cubic BaTaO3 [No. 221], compare: mixture; BEEF-vdW; formation energy in BEEF-vdW: -2.896 eV per atom; spread of the formation energy over BEEF-vdW's ensemble: 0.313 eV per atom; spread of the energy above the mixture of its competing phases: 48 meV per atom; share of the ensemble in which it lies below the mixture of its competing phases: 11 %
Zr2AlN MAX phase, compare: mixture; BEEF-vdW; formation energy in BEEF-vdW: -1.056 eV per atom; spread of the formation energy over BEEF-vdW's ensemble: 0.131 eV per atom; spread of the energy above the mixture of its competing phases: 32 meV per atom; share of the ensemble in which it lies below the mixture of its competing phases: 11 %
rhombohedral SrCo12B6 [No. 166], compare: mixture; BEEF-vdW; formation energy in BEEF-vdW: -0.219 eV per atom; spread of the formation energy over BEEF-vdW's ensemble: 0.052 eV per atom; spread of the energy above the mixture of its competing phases: 23 meV per atom; share of the ensemble in which it lies below the mixture of its competing phases: 54 %
orthorhombic Ca2ReC2 [No. 62], compare: mixture; BEEF-vdW; formation energy in BEEF-vdW: -0.044 eV per atom; spread of the formation energy over BEEF-vdW's ensemble: 0.210 eV per atom; spread of the energy above the mixture of its competing phases: 101 meV per atom; share of the ensemble in which it lies below the mixture of its competing phases: 17 %